Simulation summary

| crystal | symmetry | functional | result |
|---|---|---|---|
| Rh2HfIn | P4/mmm, no. 123 | r2SCAN | per-atom electron population of the occupied In(5p) states 2.1; centre of gravity of the occupied In 5p states with respect to the Fermi energy -4.02 eV |
| RbLu(SeO4)2 | P-3, no. 147 | r2SCAN | per-atom electron population of the occupied Rb(4p) states 6.0; centroid of the occupied Rb 4p PDOS (E_VBM = 0) -7.78 eV; per-atom electron population of the occupied Lu(5d) states 1.2; centroid of the occupied Lu 5d PDOS (E_VBM = 0) -3.20 eV; per-atom electron population of the occupied Lu(4f) states 14; centroid of the occupied Lu 4f PDOS (E_VBM = 0) -1.46 eV |
| C13H6F5NO2 | P-1, no. 2 | r2SCAN+rVV10 | per-atom electron population of the occupied C(2p) states 2.5; centroid of the occupied C 2p PDOS (E_VBM = 0) -5.47 eV; per-atom electron population of the occupied H(1s) states 0.6; centroid of the occupied H 1s PDOS (E_VBM = 0) -6.63 eV; per-atom electron population of the occupied O(2p) states 4.6; centroid of the occupied O 2p PDOS (E_VBM = 0) -4.38 eV |
| K3RhO3 | P-1, no. 2 | r2SCAN | per-atom electron population of the occupied K(3p) states 5.9; centroid of the occupied K 3p PDOS (E_VBM = 0) -14.17 eV; per-atom electron population of the occupied Rh(4d) states 7.4; centroid of the occupied Rh 4d PDOS (E_VBM = 0) -2.93 eV; per-atom electron population of the occupied O(2p) states 5.0; centroid of the occupied O 2p PDOS (E_VBM = 0) -3.68 eV |
| MgO | P3m1, no. 156 | r2SCAN | per-atom electron population of the occupied O(2p) states 5.5; centroid of the occupied O 2p PDOS (E_VBM = 0) -1.16 eV |
| NbW5Mo2 | I4/mmm, no. 139 | r2SCAN | per-atom electron population of the occupied Nb(4d) states 4.3; centre of gravity of the occupied Nb 4d states with respect to the Fermi energy -2.79 eV; per-atom electron population of the occupied W(5d) states 4.9; centre of gravity of the occupied W 5d states with respect to the Fermi energy -2.89 eV; per-atom electron population of the occupied Mo(4d) states 5.2; centre of gravity of the occupied Mo 4d states with respect to the Fermi energy -2.94 eV |
| Li3VCl6 | C2, no. 5 | r2SCAN+U | per-atom electron population of the occupied V(3d) states 3.4; centroid of the occupied V 3d PDOS (E_VBM = 0) -1.87 eV; per-atom electron population of the occupied Cl(3p) states 5.6; centroid of the occupied Cl 3p PDOS (E_VBM = 0) -2.37 eV |
| CaLa2Zn4Si4 | Immm, no. 71 | r2SCAN | per-atom electron population of the occupied Si(3p) states 3.6; centre of gravity of the occupied Si 3p states with respect to the Fermi energy -2.95 eV |
| SrAuGa2Al | Imm2, no. 44 | r2SCAN | per-atom electron population of the occupied Al(3p) states 2.2; centre of gravity of the occupied Al 3p states with respect to the Fermi energy -3.46 eV |
| C13H12O2S2 | P21 | r2SCAN+rVV10 | per-atom electron population of the occupied S(3p) states 3.8; centroid of the occupied S 3p PDOS (E_VBM = 0) -2.85 eV |
| Ta5Fe6Al | Immm, no. 71 | r2SCAN | per-atom electron population of the occupied Ta(5d) states 4.0; centre of gravity of the occupied Ta 5d states with respect to the Fermi energy -2.92 eV; per-atom electron population of the occupied Fe(3d) states 6.9; centre of gravity of the occupied Fe 3d states with respect to the Fermi energy -2.19 eV; per-atom electron population of the occupied Al(3p) states 2.6; centre of gravity of the occupied Al 3p states with respect to the Fermi energy -3.57 eV |
| Sr2Rh2ZnIn | Ibam, no. 72 | r2SCAN | per-atom electron population of the occupied In(5p) states 2.2; centre of gravity of the occupied In 5p states with respect to the Fermi energy -3.02 eV |